Task: estimate the DFT (PBEsol) result for diffusion of aluminum along the Σ3 (111)[1-10] symmetrical tilt grain boundary in face-centered cubic copper (remark: the same calculation in r2SCAN missed its lab check).
Answer: migration barrier of the Al_Cu–V_Cu complex in the [1-10] direction 0.79 eV and migration barrier of the Al_Cu–V_Cu complex in the [11-2] direction 0.79 eV

Q: What does ωB97M-V//ωB97X-D3(BJ) give for gaseous CCl2BrI (name: bromodichloroiodomethane) (remark: the ion is at best metastable)?
A: The ΔE for cation relaxation from the neutral equilibrium structure is -0.29 eV.